Calculated properties

1. RuGa2 (P4/mmm): DFT (r2SCAN) density of electronic states g(E) within roughly 0.4 eV on either side of the Fermi level 0.362 states/eV per atom, G$_{H}$ 73.58 GPa, E$_{VRH}$ 189.0 GPa, ν$_{H}$ 0.284, longitudinal acoustic velocity (polycrystalline average) 5.537 km/s, speed of sound (shear waves, polycrystal) 3.040 km/s
2. tetragonal Ru$_{2}$Co$_{3}$PtAl$_{6}$ (#123): HISS density of electronic states g(E) within roughly 0.4 eV on either side of the Fermi level 0.232 states/eV per atom, degree of spin polarisation around E$_{F}$ -7.52 %, largest single-site spin moment (m$_{max}$) 1.780 μB
3. tetragonal Fe$_{6}$CoMn$_{2}$Ni$_{3}$ (#99): DFT (r2SCAN) density of electronic states g(E) within roughly 0.4 eV on either side of the Fermi level 0.775 states/eV per atom, degree of spin polarisation around E$_{F}$ -29.78 %, largest single-site spin moment (m$_{max}$) 2.876 μB
4. rhombohedral TiNb$_{2}$Ru$_{4}$Al (#160), R3m ordered phase, 25% dissimilar pairs: r²SCAN+SOC density of electronic states g(E) within roughly 0.4 eV on either side of the Fermi level 0.550 states/eV per atom
5. tetragonal Sc$_{2}$MnCdC (#123): DFT (r2SCAN) density of electronic states g(E) within roughly 0.4 eV on either side of the Fermi level 0.435 states/eV per atom, largest single-site spin moment (m$_{max}$) 3.140 μB
6. trigonal Hf$_{6}$PtSn (#143): DFT (r2SCAN) density of electronic states g(E) within roughly 0.4 eV on either side of the Fermi level 0.780 states/eV per atom, total energy with respect to the P-3-ordered phase 0.236 meV atom⁻¹
7. rhombohedral PdCoNi$_{2}$Si$_{8}$ (#166), 6 GPa: rSCAN density of electronic states g(E) within roughly 0.4 eV on either side of the Fermi level 0.204 states/eV per atom
8. tetragonal TlInCuCl$_{2}$Br$_{2}$ (#107): WC density of electronic states g(E) within roughly 0.4 eV on either side of the Fermi level 0.442 states/eV per atom, total energy with respect to the Cmcm-ordered phase -0.542 meV atom⁻¹
9. monoclinic In$_{8}$Ge$_{3}$ (#12), biaxially strained by +1.2% in the (001) plane: vdW-DF-C09 (remark: doubtful) density of electronic states g(E) within roughly 0.4 eV on either side of the Fermi level 0.441 states/eV per atom
10. monoclinic HfTi$_{2}$PdNi$_{3}$As$_{4}$ (#6): hybrid DFT (HSE06) density of electronic states g(E) within roughly 0.4 eV on either side of the Fermi level 0.180 states/eV per atom
11. Cu3Ge (Pm-3m), at 9 GPa: WC (remark: doubtful: the average over energy may be far from the value at the Fermi level itself, and can even change the other way) density of electronic states g(E) within roughly 0.4 eV on either side of the Fermi level 0.287 states/eV per atom
12. CoNi2Ag3Sn6 (Pm): DFT (PBEsol) density of electronic states g(E) within roughly 0.4 eV on either side of the Fermi level 0.525 states/eV per atom
13. orthorhombic Ce$_{3}$Pt$_{4}$Ge$_{2}$Si$_{2}$ (#71), 6 GPa: hybrid DFT (HSE06) (remark: doubtful: the cells may be in different spin or electronic states, so their differences needn't come from the stated change) density of electronic states g(E) within roughly 0.4 eV on either side of the Fermi level 0.445 states/eV per atom, degree of spin polarisation around E$_{F}$ 4.66 %
14. monoclinic HfZr$_{2}$SnTe$_{8}$ (#10): HSE06+D3(BJ) density of electronic states g(E) within roughly 0.4 eV on either side of the Fermi level 0.214 states/eV per atom
15. monoclinic Ti$_{2}$Ge$_{2}$Te$_{7}$ (#12): DFT (r2SCAN) density of electronic states g(E) within roughly 0.4 eV on either side of the Fermi level 0.469 states/eV per atom
16. MgMnCu4Cd2 (P4/mmm): DFT (r2SCAN) density of electronic states g(E) within roughly 0.4 eV on either side of the Fermi level 0.314 states/eV per atom, largest single-site spin moment (m$_{max}$) 4.072 μB
17. monoclinic LaY$_{5}$Bi$_{6}$ (#12): DFT (PBEsol) density of electronic states g(E) within roughly 0.4 eV on either side of the Fermi level 0.179 states/eV per atom
18. orthorhombic CdSiAs$_{2}$ (cadmium silicon arsenide) (#38): LAK density of electronic states g(E) within roughly 0.4 eV on either side of the Fermi level 0.224 states/eV per atom
19. hexagonal SrLi$_{6}$Zn$_{4}$ (#187): DFT-LDA density of electronic states g(E) within roughly 0.4 eV on either side of the Fermi level 0.501 states/eV per atom
20. WPS5 (C2/c): hybrid DFT (HSE06) density of electronic states g(E) within roughly 0.4 eV on either side of the Fermi level 0.262 states/eV per atom
21. cubic MnFe$_{11}$Ir$_{4}$ (#221), +1.6% equibiaxial strain in (001), other strain components zero: DFT (r2SCAN) density of electronic states g(E) within roughly 0.4 eV on either side of the Fermi level 0.594 states/eV per atom, degree of spin polarisation around E$_{F}$ -44.87 %, largest single-site spin moment (m$_{max}$) 3.621 μB, strain energy 9.372 meV atom⁻¹, mean in-plane stress (negative in compression) 6.830 GPa
22. TaMn2In (P4/mmm), spins ferromagnetic: DFT (PBEsol) density of electronic states g(E) within roughly 0.4 eV on either side of the Fermi level 0.952 states/eV per atom, degree of spin polarisation around E$_{F}$ -31.20 %, largest single-site spin moment (m$_{max}$) 1.562 μB
23. Pt3ZnPbSb (Amm2, orthorhombic): DFT (r2SCAN) density of electronic states g(E) within roughly 0.4 eV on either side of the Fermi level 0.347 states/eV per atom
24. orthorhombic NbMoWReSe$_{8}$ (#25), biaxially strained by +0.75% in the (010) plane: r²SCAN+D3(BJ) density of electronic states g(E) within roughly 0.4 eV on either side of the Fermi level 0.392 states/eV per atom, strain energy 1.419 meV atom⁻¹, mean in-plane stress (negative in compression) 1.521 GPa